We ran DFT-r2SCAN on a sheet of HfZrSnS6 (-1.2% biaxial strain in its plane) and found that its VBM depth below vacuum is 6.9 eV.

When a sheet of InTe (+1% biaxial strain in its plane) is calculated with DFT-PBEsol, the VBM depth below vacuum is 5.4 eV.

When a 2D sheet of Bi1 P1 S3 is calculated with DFT-PBE, the VBM depth below vacuum is 5.9 eV.

We ran DFT-PBE on a 2D sheet of Br2 Cd1 and found that its VBM depth below vacuum is 7.3 eV.

We ran SCAN on a 2D sheet of Cl1 Ge4 H4 N1 (remark: doubtful) and found that its VBM depth below vacuum is 4.8 eV.

When a 2D sheet of Mo1 Te2 (strained +1.2% along both in-plane axes) is calculated with DFT-HSE06, the VBM depth below vacuum is 5.3 eV.

When a 2D sheet of Mo1 S2 is calculated with DFT-HSE06, the VBM depth below vacuum is 6.4 eV.

We ran DFT (LDA) on a 2D sheet of Hf1 S2 and found that its VBM depth below vacuum is 6.4 eV.